First-principles data

Task: estimate the DFT-PBEsol result for a neutral B vacancy (next to 2 B, 4 Fe and 4 Ni) in FeNi3B2 (C2) (36-atom cell, from the pure elements).
Answer: energy of formation 1.48 eV

Task: estimate the DFT-HSE06 result for a neutral As-on-Sb antisite (site 1 of 4) in monoclinic As$_{2}$GaIn$_{5}$Sb$_{4}$ (Pm) (24-atom supercell, referenced to the pure elements) (remark: doubtful: it includes the strain energy of another functional's geometry).
Answer: energy of formation -0.12 eV

Q: What does PET-OMat-S (machine-learned potential) give for a neutral Sc-on-Al antisite (next to 2 Al, 4 Fe and 6 Sc) in orthorhombic Sc-Fe-Al compound ScFeAl (Amm2) (36-atom supercell, referenced to the pure elements)?
A: The energy of formation is 1.39 eV.

Task: estimate the DFT-PBEsol result for a neutral missing C atom in orthorhombic CGeSi$_{4}$ (Imm2) (30-atom supercell, referenced to the pure elements).
Answer: energy of formation 0.81 eV

Task: estimate the SevenNet-0 (machine-learned potential) result for a neutral missing In atom (site 3 of 5) in monoclinic GaIn$_{5}$P$_{2}$Sb$_{4}$ (Cm) (24-atom supercell, referenced to the pure elements).
Answer: energy of formation 1.46 eV

Task: estimate the DFT-HSE06 result for a neutral Mn-on-Pd antisite (next to 2 Fe, 2 Mn, 6 Ni and 2 Pd) in orthorhombic Mn-Fe-Pd-Ni compound Mn$_{2}$FePd$_{3}$Ni$_{6}$ (Amm2) (24-atom supercell, referenced to the pure elements) (remark: doubtful: it includes the strain energy of another functional's geometry).
Answer: energy of formation 0.49 eV

Q: What does DFT-HSE06 give for a neutral missing Pt atom (next to 4 Al, 4 Pd and 4 Ti) in tetragonal Al$_{2}$MnPdPt$_{2}$Ti$_{2}$ (P$\bar{4}$m2) (32-atom supercell, referenced to the pure elements) (remark: doubtful: it includes the strain energy of another functional's geometry)?
A: The energy of formation is 2.44 eV.

Task: estimate the r2SCAN+rVV10 result for a neutral Co vacancy (site 2 of 4) in TiTaIr2Co4 (Pmm2) (32-atom cell, from the pure elements).
Answer: energy of formation 1.21 eV